Al2Te2Se (Imm2) was studied in r²SCAN+rVV10, where its E_f equals -0.67 eV per atom. Within r²SCAN0, Sr2Ge3O8 (#12) is found to have a calculated smallest direct gap of 6.31 eV, a D_calc of 5.39 g/cm³ and an energy relative to competing phases of 58 meV/atom.